Simulation summary

r²SCAN gives BaCu2P4 (Fddd) a field gradient Vzz (Ba) of 9.94 ×10²¹ V/m², a field gradient's asymmetry (Ba) of 0.14, a quadrupole coupling size (Ba) of 56.7 MHz, a highest NQR line (Ba) of 28.5 MHz, a field gradient Vzz (Cu) of 1.54 ×10²¹ V/m² and a field gradient's asymmetry (Cu) of 0.48.
r²SCAN gives Y$_{5}$Fe$_{2}$ (C2/c) a field gradient Vzz (Fe) of -2.47 ×10²¹ V/m² and a field gradient's asymmetry (Fe) of 0.76.